Computed values

## monoclinic AgP3O8 (C2/m, no. 12), Cd_Ag, site fraction 1/4
sX-LDA results
calculated max. energy gap near E_F: 3.743 eV
calculated energy gap between occupied and unoccupied states: 0.863 eV
total magnetic moment per cell: 1 μ_B
maximum site-projected spin moment: 0.418 μ_B